{"compound": "rhombohedral Al4C3", "space_group": "R-3m", "system": "(0001) surface", "method": "HSE06, as a correction to r2SCAN+rVV10", "HSE06 ionisation potential (IP) for the lowest-energy facet [eV]": 4.46, "EA (HSE06) [eV]": 2.30}
{"compound": "As1 Cu1 In2 Te2", "space_group": "#119", "system": "(001) facet", "method": "HSE06, as a correction to r2SCAN+rVV10", "HSE06 ionisation potential (IP) for the lowest-energy facet [eV]": 5.03, "EA (HSE06) [eV]": 4.24}
{"compound": "In3 N4 Y1", "space_group": "#8", "system": "(11-1) facet", "method": "HSE06, as a correction to r2SCAN+rVV10", "remark": "from the mean of two faces 1.9 eV apart", "HSE06 ionisation potential (IP) for the lowest-energy facet [eV]": 5.15, "EA (HSE06) [eV]": 3.81}
{"compound": "Ba2 In1 Se5 Y1", "space_group": "#36", "system": "(010) facet", "method": "HSE06, as a correction to r2SCAN+rVV10", "HSE06 ionisation potential (IP) for the lowest-energy facet [eV]": 6.30, "EA (HSE06) [eV]": 4.26}
{"compound": "Si1 Te1", "space_group": "#36", "system": "(010) facet", "method": "HSE06, as a correction to r2SCAN+rVV10", "HSE06 ionisation potential (IP) for the lowest-energy facet [eV]": 4.90, "EA (HSE06) [eV]": 3.90}
{"compound": "Y2CS", "space_group": "P63/mmc", "system": "(10-10) surface", "method": "HSE06, as a correction to r2SCAN", "HSE06 ionisation potential (IP) for the lowest-energy facet [eV]": 4.40, "EA (HSE06) [eV]": 3.72}
{"compound": "Ag1 Al1 S1 Te1", "space_group": "#9", "system": "(110) facet", "method": "HSE06, as a correction to r2SCAN+rVV10", "HSE06 ionisation potential (IP) for the lowest-energy facet [eV]": 5.99, "EA (HSE06) [eV]": 3.56}
{"compound": "monoclinic Cu2GeS3", "space_group": "#9", "system": "(010) facet", "method": "HSE06, as a correction to r2SCAN+rVV10", "remark": "a learned potential puts a cut that couldn't be used 0.08 J/m² lower", "HSE06 ionisation potential (IP) for the lowest-energy facet [eV]": 5.76, "EA (HSE06) [eV]": 4.25}
{"compound": "As1 Cu1 Ga2 Se2", "space_group": "#119", "system": "(001) facet", "method": "HSE06, as a correction to r2SCAN+rVV10", "HSE06 ionisation potential (IP) for the lowest-energy facet [eV]": 5.13, "EA (HSE06) [eV]": 4.09}
{"compound": "Cd1 Cu2 Ge1 S4", "space_group": "#7", "system": "(010) facet", "method": "HSE06, as a correction to r2SCAN+rVV10", "HSE06 ionisation potential (IP) for the lowest-energy facet [eV]": 5.67, "EA (HSE06) [eV]": 3.97}
{"compound": "Tl2NbOF5", "space_group": "I4mm", "system": "(100) surface", "method": "HSE06, as a correction to r2SCAN+rVV10", "remark": "the crystal distorts in a learned potential", "HSE06 ionisation potential (IP) for the lowest-energy facet [eV]": 8.53, "EA (HSE06) [eV]": 2.88}
{"compound": "In3 Ru1", "space_group": "#136", "system": "(111) facet", "method": "HSE06, as a correction to r2SCAN+rVV10", "HSE06 ionisation potential (IP) for the lowest-energy facet [eV]": 4.22, "EA (HSE06) [eV]": 3.77}
{"compound": "ordered AgIn0.5Ga0.5TeSe", "space_group": "#5", "system": "(110) facet", "method": "HSE06, as a correction to r2SCAN+rVV10", "HSE06 ionisation potential (IP) for the lowest-energy facet [eV]": 5.66, "EA (HSE06) [eV]": 4.42}
{"compound": "YSbSe3", "space_group": "P21/m", "system": "(001) surface", "method": "HSE06, as a correction to r2SCAN+rVV10", "HSE06 ionisation potential (IP) for the lowest-energy facet [eV]": 5.66, "EA (HSE06) [eV]": 4.42}
{"compound": "Ag2HgGeTe3S", "space_group": "Cm", "system": "(221) surface", "method": "HSE06, as a correction to r2SCAN+rVV10", "remark": "from the mean of two faces 0.4 eV apart; a learned potential puts a cut that couldn't be used 0.06 J/m² lower", "HSE06 ionisation potential (IP) for the lowest-energy facet [eV]": 5.54, "EA (HSE06) [eV]": 4.75}
{"compound": "Ag1 La3 S7 Si1", "space_group": "#173", "system": "(10-10) facet", "method": "HSE06, as a correction to r2SCAN+rVV10", "HSE06 ionisation potential (IP) for the lowest-energy facet [eV]": 6.25, "EA (HSE06) [eV]": 3.48}
{"compound": "luzonite-type In0.25Ga0.75As", "system": "(110) facet", "method": "HSE06, as a correction to r2SCAN+rVV10", "HSE06 ionisation potential (IP) for the lowest-energy facet [eV]": 5.24, "EA (HSE06) [eV]": 4.08}
{"compound": "Ag2 Hg1 S4 Sn1", "space_group": "#31", "system": "(010) facet", "method": "HSE06, as a correction to r2SCAN+rVV10", "HSE06 ionisation potential (IP) for the lowest-energy facet [eV]": 6.01, "EA (HSE06) [eV]": 4.89}
{"compound": "wurtzite ZnS", "space_group": "P63mc", "system": "(10-10) surface", "method": "HSE06, as a correction to r2SCAN+rVV10", "HSE06 ionisation potential (IP) for the lowest-energy facet [eV]": 6.79, "EA (HSE06) [eV]": 3.30, "expt.": "ZnS (phase not stated): ionisation energy 7.5 eV (photothreshold), electron affinity 3.82 eV (300 K)"}
{"compound": "α-PbO", "space_group": "P4/nmm", "system": "(001) surface", "method": "HSE06, as a correction to r2SCAN+rVV10", "HSE06 ionisation potential (IP) for the lowest-energy facet [eV]": 4.51, "EA (HSE06) [eV]": 2.64}
{"compound": "MgHg4Te5", "space_group": "I-4m2", "system": "(001) surface", "method": "HSE06, as a correction to r2SCAN+rVV10", "HSE06 ionisation potential (IP) for the lowest-energy facet [eV]": 5.07, "EA (HSE06) [eV]": 4.48}
{"compound": "Bi1 Sc1 Se3", "space_group": "#62", "system": "(001) facet", "method": "HSE06, as a correction to r2SCAN+rVV10", "HSE06 ionisation potential (IP) for the lowest-energy facet [eV]": 5.95, "EA (HSE06) [eV]": 4.26}
{"compound": "CdInSbTe", "space_group": "R3m", "system": "(01-18) surface", "method": "HSE06, as a correction to r2SCAN+rVV10", "HSE06 ionisation potential (IP) for the lowest-energy facet [eV]": 5.13, "EA (HSE06) [eV]": 4.13}
{"compound": "Cu2InAlTe4", "space_group": "I-4", "system": "(110) surface", "method": "HSE06, as a correction to r2SCAN+rVV10", "HSE06 ionisation potential (IP) for the lowest-energy facet [eV]": 5.31, "EA (HSE06) [eV]": 3.56}